DFT results

crystal & space group & case & functional & theoretical band-gap energy [eV] \\
\hline
Ge1 Hf1 Ni1 & #216 & (001)-plane biaxial strain: -1.2% & GW (G0W0 from PBEsol) & 1.08 \\